Calculated properties

Q: What does r2SCAN+U, with Eu²⁺ and U = 5 eV give for TlPdEu₂ (P4/mmm)?
A: The position of the lowest unoccupied 4f level (r2SCAN+U) is 8.7 eV and the energy position of the topmost occupied 4f state from r²SCAN+U is -1.7 eV.

Task: estimate the r2SCAN+U, with Eu²⁺ and U = 5 eV result for LiEuCl3 (Pnma).
Answer: position of the lowest unoccupied 4f level (r2SCAN+U) 12.2 eV and energy position of the topmost occupied 4f state from r²SCAN+U 1.7 eV

Task: estimate the r2SCAN+U, with Eu²⁺ and U = 5 eV result for Eu2IBrF2 (P4mm).
Answer: position of the lowest unoccupied 4f level (r2SCAN+U) 11.8 eV and energy position of the topmost occupied 4f state from r²SCAN+U 1.2 eV

Q: What does r2SCAN+U, with Eu²⁺ and U = 5 eV give for Al₂Be₃EuO₇ (Cm)?
A: The position of the lowest unoccupied 4f level (r2SCAN+U) is 12.9 eV and the energy position of the topmost occupied 4f state from r²SCAN+U is 2.2 eV.